Compound & Symmetry & Case & Functional & Remark & ω$_{max}$(Γ) [cm-1] \\
\hline
Sn$_5$GeSi$_4$C$_2$ & Cm & +2% biaxial strain parallel to (001), zero out-of-plane strain & PBEsol & without LO-TO splitting & 755 \\
SrPtGa & P6$_3$/mmc & - & SevenNet-l3i5 (machine-learned potential) & without LO-TO splitting & 184 \\
Al$_4$AsO$_3$ & I4/mmm & - & SevenNet-0 (machine-learned potential) & without LO-TO splitting & 665 \\
NiZnSi & Pmmm & - & SevenNet-0 (machine-learned potential) & without LO-TO splitting & 398 \\